First-principles data

formula; symmetry; system; method; remark; result
LaAg2Al2; I4/mmm; -1.5% biaxial strain in the (110) plane; PET-MAD-S 1.6 (machine-learned potential); doubtful: it relaxed to a cell whose proportions differ from the given one's by over 8%; lowest optical phonon at the zone centre (negative if imaginary) 76.48 cm⁻¹
AlB2; P6/mmm; -; LDA; -; "elastic constant C33 426.1 GPa; Poisson's ratio (Hill average) 0.205; longitudinal speed of sound in a polycrystal 11.04 km/s; transverse speed of sound in a polycrystal 6.728 km/s; elastic Debye temperature 1093 K"